Simulation summary

compound & space group & theory & result \\
\hline
Rb3K3CdBr8 & R-3m, #166 & r2SCAN+rVV10 & energy separation between the two highest valence bands 0.00 eV \\
CaMg2BiAs & P3m1, #156 & r2SCAN+rVV10 & average atomic basin volume of calcium from Bader analysis 15.1 Å^3; average atomic basin volume of magnesium from Bader analysis 7.4 Å^3; average atomic basin volume of bismuth from Bader analysis 54.4 Å^3; average atomic basin volume of arsenic from Bader analysis 47.2 Å^3 \\